Computed values

surface reaction CH2N(CH2)CH2C(CH2)O_ads → CH2C(CH2)O_ads + CH2NCH2_ads over Cu(111) by RPBE//rev-vdW-DF2 → forward barrier Ea,fwd, referenced to the adsorbed reactant 1.03 eV
β-Si3N4 (space group P63/m), B substituting for Si neighboring a N monovacancy, charge -1, spin 1/2, on the N site with 3 Si at a mean 1.73 Å, about Cs symmetry, nucleus: N with 3 Si at 1.70 to 1.83 Å, 1.83 Å from the atom with the most spin by HSE06 hybrid DFT (remark: this charge is never the stable one) → ¹⁴N principal hyperfine coupling constant (smallest in magnitude) 54.3 MHz, intermediate-magnitude principal value of the ¹⁴N hyperfine tensor 54.7 MHz, principal ¹⁴N hyperfine coupling constant of largest magnitude 64.2 MHz, core-polarization correction to the ¹⁴N Fermi-contact hyperfine coupling -2.18 MHz
amorphous oxide with a metal composition of In:Ga:Zn = 4:1:1, In atom (bonded to 6 O at 2.14 to 2.28 Å), defect-free, quenched sample 4 by r2SCAN meta-GGA (remark: such values missed their lab check, which had only other elements; a learned potential made the glass; the sign means little, as η is near 1) → quadrupole coupling constant C_Q of ¹¹⁵In -159 MHz, EFG tensor asymmetry 0.95
the reaction Ru(CH3)Cp(CO)* → RuCp(CO)* + CH3* on Ru(0001) by harmonic transition-state theory on r2SCAN+rVV10//rev-vdW-DF2 (remark: the same calculation in rev-vdW-DF2 missed its lab check on barriers) → log10 kf(200 °C) in s⁻¹ 12.6, log10 kf(300 °C) in s⁻¹ 12.7, log10 kf(400 °C) in s⁻¹ 12.7, log10 of the reverse rate constant in s⁻¹ at 300 °C, per site at unit coverages 4.7
amorphous Al2O3 with 7.2 OH per nm², reaction O-H* + Si3H8 → O-SiH2(SiH3)* + SiH4, 1.11 nm² cell by optB88-vdW//r2SCAN+rVV10 (remark: r2SCAN+rVV10 missed its lab check on barriers; a higher saddle may lie on the way; one patch of a glass that a learned potential made; other bonds change too; the slab has a lower form) → energy of the transition state with respect to the separated reactants 0.19 eV
Mo (space group Im-3m), substitutional Cu (Mo site) at the mixed-character 1/2⟨111⟩ dislocation with 71° between line and Burgers vector, Burgers vector 1/2⟨111⟩, line along ⟨111⟩, glide plane (110), one defect per 8.1 Å of line by DFT (PBEsol) → distance between Cu and its closest neighboring atom in the bulk 2.72 angstrom, q_Löwdin(Cu), bulk 0.59 e
SiO2 on the polar faces of 4H-SiC (model 4), C atom (bonded to 1 C at 1.52 Å and 3 Si at 1.95 to 2.01 Å; 1.5 Å from the defect's centre; 1.3 Å into the 4H-SiC from the interface at the Si face (0001) of 4H-SiC) at a C dangling bond (backed by three C, a C on a Si site of the top layer) (charge +1; 1.2 Å into the 4H-SiC from the interface at the Si face (0001) of 4H-SiC) in a stack by PBEsol ΔSCF on HSE06 geometries (remark: atoms' shifts narrowly missed their lab check; one small model of the interface) → ΔEB(C 1s) relative to the mean EB inside the 4H-SiC without the defect 1.56 eV, initial-state component of the C 1s binding-energy shift, referenced to the average peak position inside pristine 4H-SiC 1.60 eV, C 1s binding energy shift due to final-state effects, relative to the average inside the 4H-SiC with the defect absent -0.04 eV
fcc Ir (space group Fm-3m), F migration by the interstitial mechanism, path: the lowest for long-range travel by r2SCAN meta-GGA (remark: the same calculation in PBEsol missed its lab check) → lowest principal component of the activation elastic dipole tensor, transition state minus the orientation average of the ground state (positive if the crystal expands) -2.8 eV, middle eigenvalue of ΔP = P_saddle − ⟨P_ground state⟩, with ⟨ ⟩ the average over orientations (positive for lattice expansion) 0.4 eV, highest principal value of the activation elastic dipole tensor (saddle point minus orientation-averaged ground state, positive for expansion) 3.6 eV
unsupported 8-cation-layer ZrO2 (112) slab cleaved from the tetragonal P42/nmc phase, indexed on a 3.6 × 3.6 × 5.2 Å cell, 2×1 cell, bare by r2SCAN+rVV10 (remark: not checked against measurements; it may have no barrier to the lower form; only metastable) → mean effective coordination number CN_eff for cation plane 1 from the top surface and its counterpart from the bottom surface 5.2, mean effective coordination number CN_eff for cation plane 2 from the top surface and its counterpart from the bottom surface 6.0, mean effective coordination number CN_eff for cation plane 3 from the top surface and its counterpart from the bottom surface 6.7, mean effective coordination number CN_eff for cation plane 4 from the top surface and its counterpart from the bottom surface 6.5
amorphous HfO2 with a starting OH coverage of 6.7 nm⁻² and an adsorbed HCl loading of 3.3 nm⁻², 1.20 nm² cell by r2SCAN+rVV10 (remark: a rebuilt layer, which a real surface needn't reach; one patch of a glass that a learned potential made) → average Bader charge on added H atoms coordinated to 1 O 0.63 e, mean H-O bond length for added H bonded to 1 O 0.982 angstrom
am-In2O3, In atom (with a share of the trapped electrons; neighbours O at 2.10, 2.12, 2.18 and 2.30 Å; nearest metal In at 2.87 Å; 5.38 Å from the defect) at interstitial H (charge -1; as a hydroxyl; nearest metals In at 2.6 Å, In at 2.7 Å, In at 3.0 Å, In at 3.1 Å and In at 3.2 Å) by HSE06 on r2SCAN geometries (remark: such values missed their lab check, which had only other elements; a learned potential made the glass; it may ionize in a larger cell; metals trap two of the electrons, and in HSE06 such forms are almost never as stable as charge +1; includes a lasting rearrangement of the glass; the sign means little, as η is near 1) → quadrupole coupling constant C_Q of ¹¹⁵In -198 MHz, EFG tensor asymmetry 0.83
α-cristobalite SiO2(101) with 4.9 single Si-OH groups per nm², reaction O-AlEt2* → O-AlHEt* + CH2=CH2 (β-hydride elimination; following O-H* + AlEt3 → O-AlEt2* + C2H6; the grafted Al is bonded to one O and one OH of the surface), 1.63 nm² cell by RPBE//r2SCAN+rVV10 (remark: not checked against measurements) → reaction energy ΔEr to the isolated products 1.11 eV, reaction energy to infinitely separated products (best site among those sampled) 0.86 eV, reaction energy to the adsorbed products, before desorption 1.19 eV, desorption energy of the gas-phase product -0.08 eV
amorphous InGaZnO4 (cooled at 3 K/ps), In atom (neighbours O at 2.09, 2.14, 2.20, 2.24, 2.27 and 2.58 Å; nearest metal Ga at 3.14 Å; 4.97 Å from the defect) at an O vacancy holding one H (charge 0; as H on metal; the missing O was bonded to 1 In, 1 Ga and 1 Zn; nearest metals Ga at 2.0 Å, In at 2.0 Å, Zn at 2.1 Å, Zn at 2.8 Å and Ga at 3.0 Å) by HSE06 on r2SCAN geometries (remark: not checked against measurements; a learned potential made the glass; it may ionize in a larger cell; this method's Ga and In couplings were 30 to 70% too small in two measured radicals; the isotropic part lacks core polarization; this form is never the stable one in HSE06) → Fermi contact term for ¹¹⁵In 120 MHz, smallest-magnitude eigenvalue of the In-115 hyperfine matrix 119 MHz, principal hyperfine parameter Aii of ¹¹⁵In (second largest in magnitude) 119 MHz, principal value of A(¹¹⁵In) with the largest magnitude 122 MHz
monolayer MoS2, with one top S in 16 missing, etch step CCl4(g) → CCl3 (near the surface, with no covalent bond to it) + Cl (on 3 Mo) (CCl4 breaking its C-Cl bond), 1.40 nm² cell by r2SCAN+rVV10 (remark: not checked against measurements; the path was followed in a higher electronic state) → activation energy from the adsorbed state 0.41 eV, ETS − E_separated reactants 0.00 eV, activation energy of the reverse reaction 0.84 eV, largest cumulative energy rise between any state and a later one on the reaction pathway 0.41 eV
CHC-covered Rh(211), 1.07 nm² cell by RPBE//rev-vdW-DF2 (remark: the surface itself rearranges) → adlayer formation energy per adsorbate at 8.4/nm², with gaseous CH4 and H2 as reference states 3.26 eV, adlayer formation energy per adsorbate at 9.4/nm², with gaseous CH4 and H2 as reference states 3.40 eV, adlayer formation energy per adsorbate at 11.2/nm², with gaseous CH4 and H2 as reference states 3.73 eV
dissociative electron capture by gaseous SnCl4(NH3) to give SnCl3(NH3) + Cl⁻ by ωB97M-V//ωB97X-D3(BJ) (remark: not checked against measurements) → thermochemical threshold Eth(0 K) -0.17 eV